First-principles data

compound	symmetry	theory	minimum Li–F interatomic distance [Å]	minimum Np–F interatomic distance [Å]
LiNp2F8	C2/m	r2SCAN+U	1.97	2.30